Computed values

| compound | space group | theory | result |
|---|---|---|---|
| CuSeO3 | C2/m | r²SCAN+rVV10 | hole mass (along b) 1.8 m_e; hole mass (at 11° from [10−1]) 2.1 m_e; hole mass (at 6° from [101]) 9.6 m_e |
| MnMoF6 | P-1 | r²SCAN+U | hole mass (along [11−1]) 2.4 m_e; hole mass (at 8° from [1−1−1]) 21 m_e; hole mass (at 11° from [1−11]) 30 m_e |
| RhSbBr6 | C2 | r²SCAN+rVV10 | hole mass (at 12° from [101]) 1.1 m_e; hole mass (along b) 2.4 m_e; hole mass (at 13° from [10−1]) 3.3 m_e |
| ordered CdTe0.5S0.5 | P-4m2 | r²SCAN+rVV10 | hole mass (in the ab plane) 0.47 m_e; hole mass (along c) 0.92 m_e |